First-principles data

## amorphous InGaZnO4 (cooled at 3 K/ps), O atom (bonded to 3 In and 1 Ga; 2.94 Å from the defect) at an O vacancy holding one H (charge +1; as H on metal; the missing O was bonded to 2 In and 1 Zn; nearest metals Zn at 1.8 Å, In at 2.1 Å, In at 2.1 Å, Ga at 3.3 Å and Zn at 3.5 Å)
r2SCAN meta-GGA results
remark: not checked against measurements; a learned potential made the glass; without the cell's charged background, about 0.2 eV higher per unit of positive charge; with the core hole its sign may differ
initial-state ΔBE(O 1s) vs. the O mean in the defect-free film: 0.53 eV
initial-state O 1s core-level shift (CLS) from the same atom's binding energy in the pristine structure: 0.22 eV

## hydroxylated (101) face of α-cristobalite (SiO2) bearing 4.9 Q³ silanols per nm², etch step (*O)3Si(CF3) + HF(g) + H2O(g) → (*O)2SiF(CF3) + *OH + H2O(g) (HF breaking the Si-O back bond, with H2O as the proton's relay), 1.63 nm² supercell
r²SCAN+rVV10 results
remark: not checked against measurements; a better way to the gas may need less; the product is barely a minimum
energy required to desorb the volatile reaction product: 0.69 eV